Crystal, System, Functional, Remark, IR intensity per cell with the field normal to the surface [km/mol]
a-SiO2 with 4.1 surface OH sites per nm², "band of the O-H stretch of hydrogen-bonded OH bonded to Si (the lower in wavenumber of 2 such; one mode per cell) at the reacting site before the step O-H* + SiMe3(NC4H8) → O-SiMe2(NC4H8)* + CH4, 1.5 nm² cell", rev-vdW-DF2, "not checked against measurements; one small patch, and a learned potential made the glass", 30